Simulation summary

isolated Mo adatom on Cu(111) whose top layer contains Ti at a fraction of 1/4; r2SCAN+rVV10 (remark: not checked against measurements; the added element's arrangement is assumed); barrier for exchange with a surface atom 0.672 eV